First-principles data

compound & space group & case & functional & remark & result \\
\hline
β-Si$_{3}$N$_{4}$ & - & defect pair of oxygen at an interstitial site and hydrogen at an interstitial site, charge +1 & DFT (r2SCAN) & - & Bader charge of N (one atom 2.8 Å from the defect's centre) -2.30 e; Bader charge of Si (one atom 2.8 Å from the defect's centre) 3.09 e; Bader charge of N (one atom 2.9 Å from the defect's centre) -2.30 e; Bader charge of Si (one atom 2.9 Å from the defect's centre) 3.08 e; Bader charge of Si (one atom 3.0 Å from the defect's centre) 3.06 e; Bader charge of N (one atom 3.0 Å from the defect's centre) -2.29 e \\
clean Ge(100)-p(2×2) surface with asymmetric dimers & - & N atom (bonded to 2 H and C, and to Ge of the surface) of intact adsorbed aniline, coverage 0.78 per nm² & r2SCAN on r2SCAN+rVV10 geometries & - & Bader charge of N (ground state) -1.29 e; Bader charge of N (with the core hole, counting its charge) -1.29 e; adsorbate's gain of Bader electrons with the core hole (which overstates the charge transfer) 0.29 \\
silanol-terminated α-quartz SiO$_{2}$(0001) slab (geminal SiOH: 9.7 nm⁻²) & - & N atom (in C12H33N4Zr; bonded to H, 2 C and Zr; donating an H bond to O) of reacted Zr(NEtMe)4 (turned into C12H33N4Zr (with H from the slab, on O)), coverage 0.70 per nm² & r2SCAN on r2SCAN+rVV10 geometries & other products may be lower & Bader charge of N (ground state) -1.22 e; Bader charge of N (with the core hole, counting its charge) -1.21 e; adsorbate's gain of Bader electrons with the core hole (which overstates the charge transfer) 0.08 \\
H-terminated Si(100)-(2×1) (one H per dimer atom) & - & N atom (in C2H6N; bonded to 2 C, and to Si of the surface) of the adsorbed product of the step Si-H* + HfCp(NMe2)3 → Si-NMe2* + HfH(C5H5)(NMe2)2, coverage 0.85 per nm² & r2SCAN on r2SCAN+rVV10 geometries & the product may have lower forms & Bader charge of N (ground state) -1.56 e; Bader charge of N (with the core hole, counting its charge) -1.35 e; adsorbate's gain of Bader electrons with the core hole (which overstates the charge transfer) 0.25 \\
wurtzite AlN & #186 & aluminum-on-nitrogen antisite, charge +2 & DFT (r2SCAN) & leaves out electrons in basins with no nucleus & Bader charge of N (one atom 3.4 Å from the defect's centre) -2.38 e; Bader charge of N (one atom 3.5 Å from the defect's centre) -2.40 e; Bader charge of Al (mean over 2 atoms 4.4 Å from the defect's centre) 2.39 e; Bader charge of N (one atom 4.5 Å from the defect's centre) -2.45 e \\
Ru(0001), with a quarter layer of O in hcp hollows (2×2) & - & N atom (bonded to 2 C and Si, and to Ru of the surface) of intact adsorbed SiH3(NMe2), coverage 0.99 per nm² & r2SCAN on r2SCAN+rVV10 geometries & at best metastable, as a reacted form is lower & Bader charge of N (ground state) -1.42 e; Bader charge of N (with the core hole, counting its charge) -1.29 e; adsorbate's gain of Bader electrons with the core hole (which overstates the charge transfer) 0.39 \\
B1 N1 & #216 & magnesium incorporated on the boron sublattice, charge -1, atom: N with 3 B at 1.50 Å and 1 Mg at 1.82 Å, 1.8 Å from the defect & DFT (r2SCAN) & - & Bader charge of N (ground state) -2.24 e; change in the Bader charge of N (from the perfect crystal) -0.05 e \\
hexagonal GaN & - & defect pair of hydrogen at an interstitial site and fluorine at an interstitial site, charge 0 & DFT (r2SCAN) & - & Bader charge of N (one atom 1.5 Å from the defect's centre) -1.44 e; Bader charge of Ga (one atom 1.8 Å from the defect's centre) 1.64 e; Bader charge of Ga (mean over 2 atoms 2.3 Å from the defect's centre) 1.64 e; Bader charge of N (mean over 2 atoms 2.6 Å from the defect's centre) -1.61 e; Bader charge of Ga (mean over 2 atoms 2.9 Å from the defect's centre) 1.68 e; Bader charge of N (mean over 3 atoms 2.9 Å from the defect's centre) -1.59 e \\